Relaxed structures from a DFT study of an O vacancy near the interface of SiO2 on the polar faces of Al0.25Ga0.75N

They can include metastable forms and reference structures, such as a clean host or a free molecule. Learned potentials proposed many of the starting structures, and made any amorphous part.

A periodic cell (Al40Ga118H12N150O145Si66), relaxed in HSE06:
531
Lattice="11.0371 11.4701 0 -11.9201 11.4701 0 0.8757 -0.6175 24.9292" pbc="T T T"
N 2.289 8.87 0.427
N -2.985 7.17 0.524
N -3.428 18.654 0.482
N 1.856 20.306 0.463
N -6.856 11.061 0.606
N 4.625 11.074 0.594
N -2.071 4.16 0.706
N 3.289 5.733 0.717
N 0.16 6.458 0.712
N -6.057 7.935 0.708
N 5.415 7.941 0.683
N -2.52 15.63 0.697
N 2.851 17.187 0.744
N -0.283 17.915 0.723
N 7.786 10.319 0.85
N -5.684 16.37 0.755
N 5.801 16.368 0.773
N -1.106 1.136 0.942
N 1.035 3.398 0.859
N -0.724 9.574 0.855
N -3.696 10.327 0.866
N -10.045 11.879 0.89
N 1.453 11.9 0.866
N -1.553 12.604 0.94
N -4.7 13.376 0.882
N 6.786 13.379 0.885
N 0.591 14.871 0.868
N -1.163 21.035 0.855
N -7.789 14.174 0.974
N 3.69 14.168 0.969
Ga -1.185 7.721 1.246
Ga -7.387 9.3 1.232
Ga 4.086 9.311 1.208
Ga -1.629 19.185 1.236
Ga -0.32 4.708 1.345
Ga -3.447 5.405 1.279
Ga 1.919 7.055 1.258
Ga -4.259 8.515 1.322
Ga 7.216 8.512 1.302
Al -10.426 10.062 1.299
Al 1.051 10.082 1.284
Ga -8.177 12.323 1.321
Ga 3.309 12.324 1.332
Ga -3.893 16.884 1.251
Ga 1.477 18.503 1.283
Ga -2.464 2.396 1.418
Ga 2.786 3.987 1.43
Al 5.014 6.183 1.375
Al 9.488 10.856 1.441
Ga -5.129 11.557 1.365
Ga 6.356 11.558 1.353
Ga -2.911 13.865 1.415
Ga 2.344 15.445 1.445
Ga -0.77 16.171 1.353
Al 4.577 17.646 1.395
Al 0.592 1.659 1.468
Al -1.995 10.86 1.451
Al 0.148 13.131 1.459
Ga -6.011 14.647 1.511
Ga 5.466 14.642 1.514
N 1.971 7.026 3.25
N -1.205 7.729 3.222
N -7.374 9.231 3.232
N 4.104 9.236 3.213
N 1.102 9.994 3.2
N -3.887 16.926 3.24
N -1.648 19.195 3.216
N 0.661 21.455 3.213
N 0.627 1.652 3.33
N -0.308 4.701 3.29
N -3.443 5.455 3.26
N 5.003 6.227 3.275
N -4.321 8.489 3.27
N 7.156 8.488 3.251
N -2.035 10.8 3.321
N 9.444 10.799 3.314
N -5.148 11.564 3.313
N 6.332 11.564 3.303
N -8.194 12.33 3.294
N 3.286 12.332 3.296
N 0.185 13.12 3.323
N -0.753 16.166 3.296
N 4.564 17.695 3.293
N 1.529 18.489 3.267
N 2.806 4.009 3.363
N -2.948 13.881 3.356
N 8.533 13.883 3.359
N -6.011 14.683 3.42
N 5.467 14.682 3.425
N 2.365 15.474 3.376
Ga 1.03 3.447 3.946
Ga -2.084 4.217 3.931
Al 3.259 5.761 3.905
Ga 0.166 6.492 3.875
Ga -2.965 7.229 3.902
Al -6.056 7.994 3.876
Al 5.42 7.996 3.858
Al 2.384 8.769 3.879
Ga -0.695 9.508 3.865
Ga -3.82 10.279 3.922
Ga 7.657 10.277 3.909
Ga -6.906 11.025 3.924
Ga 4.574 11.025 3.917
Ga -9.97 11.803 3.879
Ga 1.508 11.806 3.879
Ga -1.596 12.6 3.93
Ga 9.882 12.6 3.927
Ga -7.8 14.134 3.945
Ga -2.532 15.686 3.926
Al -5.603 16.454 3.918
Al 5.878 16.452 3.932
Al 2.819 17.226 3.92
Ga -0.278 17.957 3.878
Ga -3.411 18.697 3.889
Al 1.943 20.233 3.893
Ga -1.139 20.974 3.863
Ga -4.711 13.349 3.972
Ga 6.768 13.348 3.971
Ga 3.681 14.133 3.956
Ga 0.587 14.911 3.951
N 3.232 5.764 5.808
N 0.187 6.46 5.849
N -6.064 8.031 5.787
N 5.412 8.033 5.771
N 2.404 8.746 5.806
N -0.702 9.518 5.811
N -9.983 11.814 5.826
N 1.497 11.816 5.822
N -5.598 16.45 5.813
N 5.883 16.451 5.825
N 2.791 17.235 5.821
N -3.401 18.721 5.84
N 1.962 20.215 5.82
N -1.146 20.987 5.813
N 0.995 3.453 5.876
N -2.037 4.222 5.876
N -2.955 7.253 5.853
N -3.855 10.313 5.877
N 7.618 10.313 5.865
N -6.881 11.011 5.888
N 4.596 11.014 5.881
N -1.6 12.588 5.864
N 9.876 12.59 5.86
N -4.73 13.314 5.905
N 6.749 13.315 5.905
N -7.808 14.127 5.883
N 3.672 14.126 5.893
N 0.554 14.919 5.88
N -2.48 15.69 5.872
N -0.254 17.928 5.852
Al 1.928 6.99 6.418
Al 4.141 9.26 6.444
Ga -2.046 10.786 6.446
Ga 9.425 10.789 6.43
Al -0.737 16.172 6.45
Al 1.487 18.46 6.428
Ga -1.621 19.213 6.446
Ga 0.614 1.631 6.461
Ga 2.781 3.967 6.45
Al -0.295 4.705 6.451
Ga -3.399 5.471 6.519
Ga 5.01 6.254 6.494
Ga -1.174 7.751 6.458
Ga -4.304 8.512 6.5
Ga 7.171 8.511 6.486
Al -7.335 9.258 6.456
Ga 1.057 10.038 6.452
Al -5.154 11.561 6.483
Al 6.321 11.563 6.476
Ga -8.219 12.318 6.471
Ga 3.257 12.317 6.477
Ga 0.175 13.097 6.469
Ga -2.939 13.872 6.453
Ga 8.539 13.875 6.452
Ga -6.025 14.663 6.483
Ga 5.455 14.664 6.49
Ga 2.339 15.437 6.458
Ga -3.844 16.938 6.508
Ga 4.569 17.724 6.509
Ga 0.615 21.506 6.454
N -0.296 4.675 8.334
N 1.932 6.967 8.321
N -0.735 16.144 8.332
N 1.49 18.443 8.335
N 0.645 1.589 8.403
N 2.811 3.924 8.386
N -1.201 7.776 8.404
N 7.131 8.483 8.45
N -7.3 9.232 8.371
N 4.178 9.235 8.357
N 1.068 10.098 8.416
N -2.037 10.771 8.38
N 9.425 10.778 8.363
N -5.158 11.58 8.376
N 6.313 11.583 8.371
N -8.245 12.36 8.423
N 3.23 12.361 8.43
N 0.21 13.052 8.411
N -2.942 13.857 8.371
N 8.533 13.862 8.37
N -6.055 14.7 8.437
N 5.425 14.704 8.443
N 2.371 15.4 8.392
N -1.651 19.235 8.39
N 0.62 21.568 8.429
N -3.444 5.449 8.47
N 5.061 6.249 8.488
N -6.418 6.251 8.502
N -4.344 8.484 8.463
N -3.888 16.914 8.459
Ga 0.119 6.47 8.933
Ga 2.383 8.765 8.909
Al -7.803 14.15 8.934
Al 3.676 14.153 8.936
Ga -0.323 17.939 8.934
Ga 1.947 20.236 8.926
Ga 1.031 3.401 9.026
Ga -2.063 4.171 9.014
Ga 3.277 5.688 9.023
Ga -3.818 10.285 8.996
Ga 7.648 10.286 8.984
Ga -6.915 11.044 9.022
Ga 4.558 11.044 9.017
Al 1.515 11.844 9.039
Al -9.963 11.859 9.015
Ga -1.609 12.575 8.965
Ga 9.864 12.578 8.955
Ga -4.712 13.381 9.015
Ga 6.765 13.383 9.014
Ga 0.593 14.866 9.024
Ga -2.504 15.638 9.004
Ga 2.836 17.162 9.041
Ga -1.174 21.006 9.028
Ga -2.962 7.243 9.104
Al 5.42 8.01 9.14
Ga -0.7 9.542 9.071
Al -5.601 16.422 9.127
Al 5.879 16.427 9.139
Ga -3.413 18.707 9.09
Al -6.051 8.009 9.161
N 2.362 8.691 10.845
N -7.835 14.19 10.772
N 3.647 14.2 10.771
N -2.044 4.108 10.925
N 0.16 6.492 10.855
N -3.779 10.29 10.91
N 7.68 10.291 10.898
N -1.614 12.589 10.866
N 9.855 12.589 10.856
N -2.483 15.576 10.912
N -0.287 17.967 10.856
N 1.911 20.183 10.888
N 0.99 3.318 10.971
N 3.205 5.723 11.008
N -2.936 7.241 11.043
N -6.941 11.022 10.997
N 4.527 11.023 11.005
N -9.934 11.873 10.97
N 1.551 11.86 10.989
N -4.663 13.383 10.965
N 6.813 13.383 10.962
N 0.555 14.786 10.965
N 2.761 17.208 11.027
N -3.392 18.704 11.029
N -1.144 21.044 11.02
N -6.125 8.072 11.147
N 5.34 8.077 11.132
N -0.648 9.581 11.067
N -5.604 16.396 11.087
N 5.874 16.402 11.102
Al 1.879 6.955 11.167
Al 1.429 18.436 11.195
Ga 0.66 21.539 11.385
Al 0.541 1.552 11.533
Ga -0.282 4.681 11.516
Ga -2.042 10.834 11.534
Ga 9.41 10.84 11.517
Ga -5.124 11.578 11.508
Ga 6.345 11.583 11.508
Ga -8.108 12.46 11.49
Ga 3.36 12.473 11.485
Al 0.112 13.02 11.538
Al -2.895 13.84 11.534
Al 8.579 13.841 11.537
Ga -0.721 16.144 11.503
Ga 2.749 3.89 11.64
Ga 1.177 10.052 11.555
Ga -6.1 14.545 11.569
Ga 5.381 14.552 11.569
Ga 2.307 15.366 11.643
Ga -3.315 5.408 11.665
Ga -1.141 7.741 11.735
Ga -4.251 8.541 11.68
Ga 7.215 8.538 11.66
Al -7.506 9.338 11.704
Al 3.941 9.335 11.652
Ga -3.758 16.87 11.652
Ga -1.603 19.205 11.72
Ga 4.976 6.213 11.786
Ga 4.537 17.686 11.822
O -6.849 13.437 13.022
O 4.646 13.445 13.017
O 0.239 0.951 13.142
O 2.69 9.72 13.112
H 2.804 3.772 13.163
O -0.104 5.169 13.248
O -8.478 9.654 13.208
O -0.189 12.461 13.163
O -2.608 13.612 13.226
O 8.871 13.593 13.225
H 2.365 15.229 13.163
O -0.523 16.598 13.241
H -1.384 19.337 13.236
H -0.933 7.854 13.254
O -4.989 11.363 13.275
O 6.502 11.374 13.273
O -2.788 5.249 13.383
O -3.916 8.914 13.446
O 7.552 8.901 13.423
O -3.208 16.702 13.361
O 5.001 6.034 13.611
O -2.368 11.049 13.649
O 9.094 11.031 13.684
O 4.547 17.492 13.65
Si 9.863 12.543 13.922
Si -1.613 12.564 13.921
Si -3.94 10.413 14.01
Si 7.517 10.39 14.01
Si -1.399 5.234 14.19
Si -1.821 16.68 14.174
O 3.269 7.659 14.607
Si -6.704 13.697 14.638
Si 4.771 13.702 14.633
Si 3.015 9.242 14.683
Si -8.307 9.198 14.777
O -5.536 14.846 14.768
O 5.928 14.857 14.791
O 2.855 19.073 14.798
Si 4.154 6.336 14.947
O 4.411 9.994 14.914
Si 3.713 17.725 15.014
O 3.282 14.087 15.135
O -1.289 3.98 15.198
O 3.035 5.189 15.226
O -1.401 6.525 15.202
O -6.917 9.867 15.195
O -8.168 14.143 15.162
O -1.733 15.448 15.211
O 2.563 16.59 15.21
O -1.813 17.99 15.157
O -0.834 1.435 15.456
O 6.952 10.444 15.534
O -6.304 12.426 15.535
O 5.198 12.441 15.53
O -1.315 12.898 15.47
O 1.179 3.201 15.643
O -4.408 10.541 15.556
O 0.715 14.626 15.701
Si 2.707 3.717 15.812
O -9.516 9.533 15.813
O 1.912 9.491 15.841
Si 5.405 10.876 15.831
Si 2.251 15.127 15.814
O -3.719 5.528 15.934
Si -5.954 10.907 15.946
O -4.166 17.042 15.869
Si -0.382 2.924 15.976
Si -0.857 14.378 16.007
Si -4.803 15.532 16.049
Si 6.705 15.473 16.085
Si -2.531 6.616 16.335
O 5.058 6.577 16.311
Si -2.959 18.102 16.27
O -6.444 6.394 16.41
O 8.68 8.229 16.517
O -2.816 8.212 16.61
O -0.937 21.065 16.62
O -0.524 9.602 16.67
O 7.752 14.404 16.696
O -3.784 14.481 16.724
O -5.999 15.736 17.126
Si 0.593 20.819 17.138
Si 0.999 9.31 17.189
O 5.547 15.595 17.213
Si 9.541 9.343 17.334
O 4.941 10.539 17.33
O 2.942 3.776 17.386
Si -1.956 9.345 17.409
O 2.562 15.184 17.374
O -0.812 3.016 17.546
O -6.262 10.673 17.497
Si 5.591 5.762 17.644
O 8.666 10.682 17.608
O -1.311 14.481 17.57
O -2.827 10.682 17.71
Si 5.148 17.068 17.741
O -2.451 17.599 17.722
O -2.016 6.106 17.783
O 1.076 7.828 17.904
O 0.696 19.367 17.905
Si -2.365 2.89 18.04
Si -2.868 14.421 18.066
O -9.991 10.497 18.209
O 1.479 10.411 18.299
O -4.569 6.16 18.548
O 6.923 6.262 18.478
Si 3.149 4.577 18.749
O 4.375 5.638 18.69
O -3.111 13.049 18.85
O 8.504 12.985 18.837
Si 2.65 15.947 18.769
O 3.974 16.886 18.831
O -1.958 20.352 18.834
Si -3.052 5.664 18.946
O -1.488 8.893 18.896
Si 4.985 10.995 18.875
Si 8.087 11.444 18.936
Si -3.487 17.23 18.91
O -2.883 4.056 19.048
O 1.398 16.954 18.951
O 1.83 5.467 19.054
Si -6.342 10.97 19.075
Si -3.305 11.474 19.058
O 4.128 12.367 19.063
O -3.343 15.619 19.065
O 6.517 11.338 19.158
Si 1.368 6.998 19.296
O -7.202 12.339 19.263
Si 0.98 18.485 19.263
O -4.812 11.183 19.51
Si -10.165 11.058 19.727
O 3.505 3.39 19.772
O -6.965 9.663 19.83
O 4.46 9.741 19.776
O 2.722 14.71 19.796
O 2.232 1.121 19.905
Si 1.569 10.698 19.928
O 2.588 7.774 20.015
O 2.216 19.211 20.011
Si 3.214 13.209 20.118
Si -8.227 13.294 20.098
Si 10.033 9.819 20.164
O 8.721 10.737 20.248
O 11.254 10.868 20.152
O -2.574 6.337 20.325
O 0.078 6.861 20.3
Si -1.341 9.747 20.272
O -2.39 10.957 20.29
O 1.905 12.252 20.288
O -2.989 17.964 20.256
O -0.309 18.316 20.259
O 0.108 10.378 20.529
Si 3.184 9.161 20.627
Si -8.174 9.044 20.719
O -9.301 10.197 20.78
Si -1.702 18.576 21.034
Si -1.328 7.033 21.082
O -1.8 20.171 21.306
O -1.606 8.599 21.351
O 4.103 13.447 21.441
O -7.601 13.387 21.579
O -6.146 11.227 22.133
O 5.37 11.241 22.119
O 3.56 8.749 22.179
O -7.836 8.621 22.256
O -1.827 17.925 22.546
O -1.381 6.416 22.61
Si -6.677 12.641 22.645
Si 4.867 12.671 22.609
O 5.36 4.219 23.237
O -5.329 8.629 23.178
O 6.13 8.648 23.161
O 0.023 4.276 23.316
O 2.758 4.736 23.339
O 1.54 7.348 23.253
O 4.912 15.646 23.271
O -0.442 15.756 23.301
O 1.109 18.784 23.276
O -1.265 1.928 23.401
O -2.681 4.122 23.421
O -4.082 6.242 23.428
O 7.397 6.27 23.396
O -5.482 13.424 23.411
O -1.724 13.393 23.399
O 6.051 13.421 23.424
O -3.138 15.584 23.402
O 2.322 16.176 23.366
O 1.557 0.874 23.526
O 4.672 6.636 23.531
Si 2.675 8.432 23.521
Ga -5.458 10.365 23.549
Ga 6.034 10.382 23.54
O -2.749 8.306 23.633
O 8.739 8.337 23.556
O 1.993 9.926 23.643
O -1.145 10.339 23.633
O 10.35 10.351 23.643
O -3.714 10.889 23.585
O 7.777 10.91 23.59
O 1.094 12.393 23.552
O 4.248 18.071 23.568
Si 2.26 19.844 23.569
Ga 1.195 5.598 23.685
Si -2.524 6.719 23.717
O -9.448 9.866 23.682
O 3.671 12.202 23.69
Ga -4.901 15.204 23.739
Ga 0.758 17.039 23.698
Si -2.963 18.22 23.666
Si -1.255 3.47 23.821
Si 4.207 5.101 23.843
Si 6.147 7.247 23.835
O -7.784 12.128 23.789
Si -1.711 14.937 23.811
Ga 6.593 15.209 23.755
Ga -0.192 0.597 23.891
Si -5.324 7.233 23.863
Ga -0.65 12.058 23.885
Si 3.77 16.543 23.874
Si -2.612 9.842 24.024
Si 8.877 9.856 24.011
Si 2.285 11.466 24.042
Si -9.197 11.413 24.064
H 1.935 2.761 24.765
H 0.089 9.055 24.765
H -3.864 12.731 24.788
H 7.616 12.74 24.791
H 1.494 14.235 24.774
H -0.337 20.517 24.766
H -6.813 13.595 24.892
H 4.655 13.592 24.886
